DFT results

| Formula | Case | Method | Remark | ¹⁷O C_Q [MHz] |
|---|---|---|---|---|
| InGaZnO4 (amorphous) | O atom (bonded to 1 In and 2 Zn; 1.62 Å from the defect) at an O vacancy holding two H (charge +2; as one H on metal and a hydroxyl; the missing O was bonded to 1 In, 1 Ga and 1 Zn; nearest metals Ga at 1.8 Å, In at 2.4 Å, Zn at 2.5 Å, Zn at 3.0 Å and Ga at 3.6 Å) | LAK on r2SCAN geometries | such values missed their lab check; a learned potential made the glass; the sign means little, as η is near 1 | 4.01 |